DFT results

monoclinic HfO2, Lu–Si complex (Lu_Hf–Si_Hf), charge -1, atom: Lu with 7 O at 2.12 to 2.32 Å, part of the defect by PBEsol ΔSCF on r2SCAN geometries (remark: such values missed their lab check, which had only other elements) => Lu 4d binding energy minus that of lutetium substituting for hafnium in charge state -1 0.38 eV